Simulation summary

compound, system, theory, remark, BDE at 0 K [eV]
cleavage of the IrI–CO bond in gas-phase IrI(CO), -, B2GP-PLYP-D3(BJ)//ωB97X-D3(BJ), not checked against measurements; a ground state's spin is unsure, 2.53
gas-phase dissociation InMeCl → InCl + CH3, -, PBE0-D3(BJ)//ωB97X-D3(BJ), not checked against measurements, 0.62
reaction GeH3I(g) → GeH3(g) + I(g), -, PBE0-D3(BJ)//ωB97X-D3(BJ), not checked against measurements, 2.86
reaction C4F10(g) → CF3CFCF2CF3(g) + F(g), parent molecule: decafluorobutane, PBE0-D3(BJ)//ωB97X-D3(BJ), not checked against measurements, 4.70
gas-phase dissociation SnMe3(acac) → SnMe3 + acac, acac: acetylacetonato, PBE0-D3(BJ)//ωB97X-D3(BJ), not checked against measurements, 3.14
gas-phase dissociation ZrCl3(NEt2) → ZrCl3 + NEt2, -, ωB97M-V//ωB97X-D3(BJ), not checked against measurements, 3.84
gas-phase dissociation AlCl2(NMe2) → AlCl(NMe2) + Cl, -, B2GP-PLYP-D3(BJ)//ωB97X-D3(BJ), not checked against measurements, 5.05
the gas-phase dissociation BH2(NH3) → BH2 + NH3, -, PBE0-D3(BJ)//ωB97X-D3(BJ), not checked against measurements, 1.44
gas-phase dissociation Pt(CO)2(CNMe) → Pt(CO)2 + CNMe, CNMe: methyl isocyanide, PBE0-D3(BJ)//ωB97X-D3(BJ), not checked against measurements, 1.32
gas-phase dissociation SiMeI → SiMe + I, -, B2GP-PLYP-D3(BJ)//ωB97X-D3(BJ), not checked against measurements, 3.07
the gas-phase dissociation AlMe(NMe3) → AlMe + NMe3, -, B2GP-PLYP-D3(BJ)//ωB97X-D3(BJ), not checked against measurements, 0.56
gas-phase dissociation Ga(MeCp) → Ga + MeCp, -, r2SCAN-D4//ωB97X-D3(BJ), not checked against measurements, 3.46
the gas-phase dissociation RuI(CO)3 → RuI(CO)2 + CO, -, ωB97M-V//ωB97X-D3(BJ), not checked against measurements, 1.30
gas-phase dimer dissociation [GaI3]2 → 2 GaI3, -, B2GP-PLYP-D3(BJ)//ωB97X-D3(BJ), not checked against measurements, 0.99
gas-phase dissociation AlH2(NHtBu) → AlH2 + NHtBu, -, B2GP-PLYP-D3(BJ)//ωB97X-D3(BJ), not checked against measurements, 4.37
the gas-phase dissociation iPr-fmd → (CH3)2CHNCHN + iPr, "parent molecule: the neutral radical of the N,N'-diisopropylformamidinato ligand", PBE0-D3(BJ)//ωB97X-D3(BJ), not checked against measurements, 3.14
gas-phase dissociation MeOCH2CH2OMe → CH3OCH2CH2 + OCH3, "parent molecule: 1,2-dimethoxyethane", B2GP-PLYP-D3(BJ)//ωB97X-D3(BJ), not checked against measurements, 3.50
cleavage of the Ga(NCO)–NCO bond in gas-phase Ga(NCO)2, -, B2GP-PLYP-D3(BJ)//ωB97X-D3(BJ), not checked against measurements, 2.18
the gas-phase dissociation CdF → Cd + F, -, B2GP-PLYP-D3(BJ)//ωB97X-D3(BJ), not checked against measurements, 2.46
gas-phase dissociation GeMe3(NH2) → GeMe3 + NH2, -, PBE0-D3(BJ)//ωB97X-D3(BJ), not checked against measurements, 3.66
gas-phase dissociation HfF(NMe2) → Hf(NMe2) + F, -, r2SCAN-D4//ωB97X-D3(BJ), not checked against measurements, 6.73
gas-phase dissociation Si(OH)3(OEt) → Si(OH)3 + OEt, -, ωB97M-V//ωB97X-D3(BJ), not checked against measurements; a structure keeps a stray imaginary mode, 5.31
gas-phase dissociation VCp2 → VCp + Cp, -, r2SCAN-D4//ωB97X-D3(BJ), not checked against measurements, 4.98
gas-phase dissociation SiH(NMe2)2 → SiH(NMe2) + NMe2, -, r2SCAN-D4//ωB97X-D3(BJ), not checked against measurements, 2.24